formula	space group	case	functional	remark	result
ordered Hg0.4Zn0.6S	No. 160	uniaxial strain ∥ [1-100]: -1%	HSE	-	computed Eg (direct) 1.586 eV; ΔE vs. the undeformed cell 0.462 meV atom⁻¹; uniaxial normal stress (compression negative) -0.663 GPa
CdSiF6	No. 148	-	WC	-	computed Eg (direct) 5.059 eV
Ag4Zn2TiGeS8	C2	-	LC-ωPBE	-	computed Eg (direct) 7.497 eV
K3TaSeTe3	R3m	+1% uniaxial strain along [0001], other dimensions held	GLLB-SC	-	computed Eg (direct) 2.430 eV
C7H3ClN2O2	P-1	at 3 GPa	GW (G₀W₀@HSE06)	-	computed Eg (direct) 5.506 eV
C24H18N6	P-1	at 0.5 GPa	HSE06+D3(BJ)	-	computed Eg (direct) 0.545 eV
HfCa3Sr3O8	No. 12	-	mTASK	-	computed Eg (direct) 6.096 eV
C2H6Hg2O6S2	C2/c	at 1.5 GPa	HSE06+D3(BJ)	-	computed Eg (direct) 4.338 eV; hole effective mass mh* harmonically averaged over directions 1.076 m₀
Sn3S2Te	No. 164	at the lattice parameters of Pb3S2Te	r²SCAN	doubtful: the gap is so narrow that the bands may be crossed or inverted	computed Eg (direct) 0.085 eV
InGa5Te3Se3	Cm	+1% biaxial strain in the (001) plane	vdW-DF-cx	-	computed Eg (direct) 1.122 eV
ordered Cd0.25Mg0.75S	No. 25	-	HSE03	-	computed Eg (direct) 3.439 eV; median optical transition energy E_med 7.627 eV
PbS2	P21/c	-	r2SCAN+rVV10	-	computed Eg (direct) 1.329 eV